DFT (r2SCAN) predicts that Ni₃Ag₂In (space group C2) has a lattice constant a of 8.458 Å, a lattice constant b of 4.542 Å, a lattice constant c of 5.248 Å, a density of 9.835 g/cm³, a mean distance to the nearest neighbour of 2.593 Å and a β of the conventional cell of 121.9 °.
DFT (r2SCAN) predicts that Hf2PtNi (space group P21/m) has a lattice constant a of 5.305 Å, a lattice constant b of 4.157 Å, a lattice constant c of 6.594 Å, a density of 14.67 g/cm³, a mean distance to the nearest neighbour of 2.692 Å and a β of the conventional cell of 108.0 °.
DFT (r2SCAN) predicts that HfMnC (space group P-62m) (-1.6% biaxial strain in the (0001) plane) has a lattice constant a of 6.010 Å, a lattice constant c of 3.108 Å, a density of 12.58 g/cm³, a mean distance to the nearest neighbour of 2.261 Å, a shortest distance from Mn to its first shell of neighbours of 2.123 Å and a longest distance from Mn to its first shell of neighbours of 2.634 Å.
DFT (r2SCAN) predicts that Hf₂Nb₂WC₅ (space group R3m) (at 6 GPa) has a lattice constant a of 3.171 Å, a lattice constant c of 77.64 Å, a density of 11.59 g/cm³, a mean distance to the nearest neighbour of 2.229 Å, a shortest distance from Nb to its first shell of neighbours of 2.214 Å and a longest distance from Nb to its first shell of neighbours of 2.255 Å.
DFT (r2SCAN) predicts that stannite Cu₂HgSnS₄ (at 6 GPa) has a lattice constant a of 5.462 Å, a lattice constant c of 10.66 Å, a density of 6.000 g/cm³, a mean distance to the nearest neighbour of 2.300 Å, a shortest distance from S to its first shell of neighbours of 2.248 Å and a longest distance from S to its first shell of neighbours of 2.513 Å. Experimentally, Cu2HgSnS4 (tetragonal, I-42m) at ambient pressure has a = 5.58 Å and a density of 5.56 g/cm³ (directly measured, not X-ray).
DFT (r2SCAN) gives MgPt₄Ni₂Pd₂ (space group Imm2) a lattice constant a of 3.831 Å, a lattice constant b of 8.240 Å, a lattice constant c of 8.175 Å, a density of 14.61 g/cm³ and a mean distance to the nearest neighbour of 2.657 Å.
DFT (r2SCAN) predicts that Fe₃GaN (space group Cmcm) (+0.5% biaxial strain in the (001) plane) has a lattice constant a of 2.828 Å, a lattice constant b of 10.09 Å, a lattice constant c of 7.666 Å, a density of 7.632 g/cm³, a mean distance to the nearest neighbour of 2.045 Å and a shortest distance from Ga to its first shell of neighbours of 2.473 Å.
DFT (r2SCAN) gives In₂B₂As₃Sb (space group Fmm2) (at 2 GPa) a lattice constant a of 7.560 Å, a lattice constant b of 7.654 Å, a lattice constant c of 11.68 Å, a density of 5.873 g/cm³, a mean distance to the nearest neighbour of 2.283 Å and a shortest distance from B to its first shell of neighbours of 2.127 Å.